Neutral interstitial Cd in MgCd2PAs in P3m1 (30-atom cell, chemical potentials of the pure elements) was studied in LDA (remark: doubtful: it includes the strain energy of another functional's geometry), where its formation energy equals 1.52 eV.
Within PBEsol, a neutral S monovacancy (next to 1 Hg and 3 Zn) in ordered Hg0.4Zn0.6S0.4Te0.6 in Cm (30-atom cell, chemical potentials of the pure elements) is found to have a formation energy of 1.73 eV.
A neutral N monovacancy (next to 2 Si) in ordered Sn1.5Si1.5N4 in P-6 (28-atom cell, chemical potentials of the pure elements) was studied in BLYP (remark: doubtful: it includes the strain energy of another functional's geometry), where its formation energy equals 2.37 eV.
Neutral antisite Al on the Ga sublattice in ordered Ga0.5Al0.5P in P-4m2 (32-atom cell, chemical potentials of the pure elements) was studied in PET-MAD-S 1.6 (machine-learned potential), where its formation energy equals -0.44 eV.
Within r2SCAN, a neutral Sn-on-Ge antisite in TiSnGe2O8 in Cmmm (24-atom cell, from the pure elements) (remark: doubtful: it includes the strain energy of another functional's geometry) is found to have a formation energy of -0.06 eV.
Within PET-OMat-S (machine-learned potential), a neutral Ir monovacancy in Lu2IrAgBi2 in R3m (24-atom cell, chemical potentials of the pure elements) is found to have a formation energy of 1.13 eV.
Neutral antisite Ga on the As sublattice in Ga3AsBi2 in Cm (30-atom cell, chemical potentials of the pure elements) was studied in LDA (remark: doubtful: it includes the strain energy of another functional's geometry), where its formation energy equals 1.00 eV.
Within MACE-MPA-0+D3(BJ) (machine-learned potential), a neutral Ga monovacancy (site 5 of 5) in InGa5Te6 in Cm (36-atom cell, chemical potentials of the pure elements) is found to have a formation energy of 1.42 eV.
A neutral Th vacancy in ThRu2Ge2 in I4/mmm (25-atom cell, from the pure elements) was studied in r2SCAN, where its formation energy equals 4.96 eV.
Within vdW-DF-C09, neutral antisite Si on the C sublattice in 2H-SiC in P63mc (48-atom cell, Si-rich growth conditions) (remark: doubtful: it includes the strain energy of another functional's geometry) is found to have a formation energy of 3.88 eV.
Neutral antisite Na on the Mg sublattice in ordered NaMg0.5Zn0.5As in P-4m2 (24-atom supercell at -2% equibiaxial strain parallel to (001), pure elements as reservoirs) was studied in PET-OMat-S (machine-learned potential), where its formation energy equals 1.18 eV.
A neutral Zn monovacancy in Hg2ZnS3 in P3m1 (24-atom cell, chemical potentials of the pure elements) was studied in PBE, where its formation energy equals 3.34 eV.
Within PBE, a neutral Te monovacancy (6-fold site) in a sheet of Sc2SeTe2 (35-atom cell, chemical potentials of the pure elements) (remark: doubtful: it includes the strain energy of another functional's geometry) is found to have a formation energy of 3.23 eV.
Within PBEsol, a neutral Ge monovacancy (next to 2 S and 2 Te) in ordered GeS0.25Te0.75 in Pm (32-atom cell, chemical potentials of the pure elements) is found to have a formation energy of -0.10 eV.
Within LDA, neutral antisite Te on the Ag sublattice in KAgTe in P4/nmm (24-atom cell, chemical potentials of the pure elements) (remark: doubtful: it includes the strain energy of another functional's geometry) is found to have a formation energy of 1.40 eV.
A neutral Sc-on-Al antisite (site 2 of 2) in Sc3InAl2N6 in C2 (36-atom cell, from the pure elements) was studied in LDA (remark: doubtful: it includes the strain energy of another functional's geometry), where its formation energy equals -1.98 eV.